DFT results

orthorhombic CuFeSeTe [Pmm2] (on the lattice of MnFeSeTe) was studied in LDA, where its magnetic moment per atom equals 0.6 μB/atom.

Within PBE, cubic V3Co [Pm-3n] (on the lattice of V3Rh) is found to have a magnetic moment per atom of 0.0 μB/atom.

Within PBEsol, monoclinic ordered Zr0.5Ti0.5Cu [Cm] (+1% uniaxial strain along [001]) is found to have a magnetic moment per atom of 0.0 μB/atom.

Within r2SCAN, Mn6CuAlC2 [P4/mmm] is found to have a magnetic moment per atom of 1.9 μB/atom.

L10 MnGa [P4/mmm] (+1% biaxial strain in the (001) plane) was studied in LAK, where its magnetic moment per atom equals 1.5 μB/atom.

Within PBE, YTiO3 [R-3c] (on the lattice of YAlO3) is found to have a magnetic moment per atom of 0.2 μB/atom. In experiments on unstrained YTiO3 (phase not stated), the saturation moment per atom is 0.168 μB (4.2 K, b and c are easy axes, magnetization).

tetragonal Co3Fe [P4/mmm] (on the lattice of Pt3Fe) was studied in PBE, where its magnetic moment per atom equals 1.2 μB/atom.

Within PBE, trigonal CuFeSe2 [P3m1] is found to have a magnetic moment per atom of 0.9 μB/atom.

cubic BaSrFeBiO6 [F-43m] was studied in vdW-DF-cx (remark: not the ground state), where its magnetic moment per atom equals 0.3 μB/atom.

An isolated sheet of CoBr2 (+2.4% uniaxial strain along a shortest lattice vector, other dimensions held) was studied in revPBE, where its magnetic moment per atom equals 1.0 μB/atom.

tetragonal WCrO4 [P-421m] (-1.5% biaxial strain in the (110) plane) was studied in PBEsol, where its magnetic moment per atom equals 0.0 μB/atom.

monoclinic Bi2RuFeO6 [Cm] was studied in RPBE, where its magnetic moment per atom equals 0.6 μB/atom.

FeCoPt2 [Cmmm] (+1.5% shear strain between [001] and [010]) was studied in PBEsol, where its magnetic moment per atom equals 1.4 μB/atom.

trigonal CrMoC [P3m1] (on the lattice of HfMoC) was studied in PBEsol, where its magnetic moment per atom equals 0.4 μB/atom.

Within SCAN, rhombohedral V2CoNiSi2 [R3m] is found to have a magnetic moment per atom of 0.2 μB/atom.

Within PBE, orthorhombic Ti8BiO7 [Cmmm] (+2.4% biaxial strain in the (001) plane) is found to have a magnetic moment per atom of 0.0 μB/atom.

trigonal VSn4S9Se [P3m1] (+2.4% biaxial strain in the (0001) plane, other dimensions held) was studied in PBEsol, where its magnetic moment per atom equals 0.1 μB/atom.

Within PBEsol, cubic PdMn [Pm-3m] (on the lattice of HgMn) is found to have a magnetic moment per atom of 0.0 μB/atom.

Within PBE+U, monoclinic MnNi2Sn3O9 [C2/c] is found to have a magnetic moment per atom of 0.0 μB/atom.

Within r2SCAN, CuZr [Pm-3m] (+0.8% uniaxial strain along [110]) (remark: doubtful) is found to have a magnetic moment per atom of 0.0 μB/atom.

hexagonal VNbS4 [P-6m2] was studied in PBE+D3(BJ), where its magnetic moment per atom equals 0.2 μB/atom.

WVS2Se2 [P3m1] was studied in r2SCAN, where its magnetic moment per atom equals 0.2 μB/atom.

tetragonal Ca4Mn3O10 [I4/mmm] was studied in PBE+U, where its magnetic moment per atom equals 0.2 μB/atom.

Within PBE+U, monoclinic La4CoO7 [C2/m] is found to have a magnetic moment per atom of 0.0 μB/atom.

Cu3Co [Fm-3m] (on the lattice of Cu3Al) was studied in WC, where its magnetic moment per atom equals 0.4 μB/atom.

Within MS2, an isolated sheet of FeBi2Se4 is found to have a magnetic moment per atom of 0.6 μB/atom.

Within PBE+U, LiTlCr4O9 [C2/m] is found to have a magnetic moment per atom of 0.5 μB/atom.

Within PBE, an isolated sheet of CdMnCl4 (+3.6% biaxial strain in its plane) is found to have a magnetic moment per atom of 0.8 μB/atom.

Within PBE, Pt3Fe [Pm-3m] (on the lattice of Pt3Sn) is found to have a magnetic moment per atom of 1.1 μB/atom. Measurements on unstrained Pt3Fe (disordered fcc, Fm-3m) find a saturation moment per atom of 1 μB (disordered by cold working, low temperature).

Within PBEsol, NbNiAl2 [I-4m2] (on the lattice of NbRuAl2) is found to have a magnetic moment per atom of 0.0 μB/atom.

Within PBE, trigonal MnCd2ZnO4 [P3m1] is found to have a magnetic moment per atom of 0.6 μB/atom.

K3MoI6 [Fm-3m] (on the lattice of K3MoBr6) was studied in PBE, where its magnetic moment per atom equals 0.3 μB/atom.